DFT results

(10-14)-oriented Rh3La2Li surface (space group R-3m) | DFT-r2SCAN | work function: 2.99 eV
(110)-oriented WSi surface (space group P4/nmm) | DFT-PBE | work function: 4.49 eV
(001)-oriented Rh2RbAs2 surface (space group I4/mmm) | r2SCAN+rVV10 | work function: 1.60 eV
(211)-oriented BeAu surface (space group Pm-3m) | DFT-r2SCAN | work function: 4.73 eV